Computed values

According to PBE, V_O⁰ (site 1 of 4) in monoclinic AlNbO4 (cell size N_atoms = 36) has a mean outward shift of the defect site's first shell of neighbours of -0.019 Å and a largest shift of a host atom of 0.146 Å.
According to PBEsol, V_O⁰ (site 1 of 2) in Li2TaNbO6 in #146 (cell size N_atoms = 40) has a mean outward shift of the defect site's first shell of neighbours of 0.053 Å and a largest shift of a host atom of 0.130 Å.
At the PBE level, V_Si⁰ (site 2 of 2) in PdNiSi2 in #31 (cell size N_atoms = 32) shows a mean outward shift of the defect site's first shell of neighbours of -0.002 Å and a largest shift of a host atom of 0.167 Å.
At the PBEsol level, a neutral Si-on-Ge antisite in GeSi2N4 in Imma (28-atom cell) shows a mean outward shift of the defect site's first shell of neighbours of -0.064 Å and a largest shift of a host atom of 0.071 Å.